First-principles data

According to r2SCAN+U, V7SiO20 [P-1, triclinic] has an atomic volume of 13.8 Å³ per atom. According to r²SCAN, Ta2BC [Cmcm] has an atomic volume of 11.3 Å³ per atom. At the r²SCAN level, RaSnO3 [P63/mmc, hexagonal] shows an atomic volume of 15.7 Å³ per atom. At the r2SCAN+U level, LiNi12IrO14 [R-3, rhombohedral] shows an atomic volume of 9.2 Å³ per atom. According to r²SCAN, RbBa3Ir6O19 [P-3m1, trigonal] has an atomic volume of 14.3 Å³ per atom. At the r²SCAN level, Ba4Ge3O10 [P2/c, monoclinic] shows an atomic volume of 16.8 Å³ per atom. At the r2SCAN+rVV10 level, Sc3SbSe6 [C2/m, monoclinic] shows an atomic volume of 25.4 Å³ per atom. At the r²SCAN level, Fe9B2As4 [I-42m, tetragonal] shows an atomic volume of 11.9 Å³ per atom.